Simulation summary

WNbSi4 (space group P2_1/m, no. 11), (010) surface plane, 6.9 Å film by GGA-PBEsol -> surface formation energy 2.4 J/m²
ZrTi2NbN4 (space group R3m), (11-20) surface, 4.6 Å film by r²SCAN (remark: doubtful: it includes the strain energy of another functional's geometry) -> surface formation energy 2.8 J/m²
PbGeSSe (space group Pmn2_1, no. 31), (100) surface plane, 8.0 Å film by PET-OMat-S (machine-learned potential) -> surface formation energy 0.2 J/m²
γ-MoC (space group P-6m2, no. 187), (11-20) surface plane, 5.8 Å film by PET-OMat-S (machine-learned potential) -> surface formation energy 3.4 J/m²
monoclinic WP2, (100) surface plane, 11.2 Å film by optB88-vdW (remark: doubtful: it includes the strain energy of another functional's geometry) -> surface formation energy 1.7 J/m²
marcasite-type FeSe2 (space group Pnnm, no. 58), (010) surface plane, 14.5 Å film by GGA-PBE (remark: doubtful) -> surface formation energy 0.9 J/m²
bronze-phase TiO2, (001) surface plane, 12.4 Å film by LDA -> surface formation energy 0.7 J/m² [expt.: TiO2 (rutile, P42/mnm): mean surface energy = 2.2 J/m² (calorimetry)]
B2 RuTi, (110) surface plane, 8.7 Å film by r²SCAN (remark: doubtful: it includes the strain energy of another functional's geometry) -> surface formation energy 2.8 J/m²
rutile GeO2 (space group P42/mnm), (100) surface, 11.1 Å film by r²SCAN (remark: doubtful: it includes the strain energy of another functional's geometry) -> surface formation energy 1.2 J/m²
NaH (space group Fm-3m, no. 225), (001) surface plane, 7.2 Å film by WC (remark: doubtful: it includes the strain energy of another functional's geometry) -> surface formation energy 0.2 J/m²
B2 RhSc (space group Pm-3m, no. 221), (110) surface plane, 9.0 Å film by GGA-PBEsol -> surface formation energy 1.8 J/m²
Fe5Mn (space group C2/m, no. 12), (100) surface plane, 6.8 Å film by MEAM (force field) -> surface formation energy 2.2 J/m²